First-principles data

formula; space group; functional; cell volume per atom [A^3/atom]
Zn5S4Te; I-4; MACE-MPA-0 (machine-learned potential); 22